Computed values

amorphous InGaZnO4 (a-InGaZnO4), O atom (bonded to 2 In, 1 Ga and 1 Zn; 3.63 Å from the defect) at an O vacancy (charge +2; the missing O was bonded to 3 In and 1 Zn; nearest metals In at 2.2 Å, In at 2.4 Å, Zn at 2.5 Å, In at 2.5 Å and Zn at 3.1 Å)
functional: LAK on r2SCAN geometries
remark: such values missed their lab check; a learned potential made the glass
¹⁷O quadrupolar coupling constant C_Q: -2.79 MHz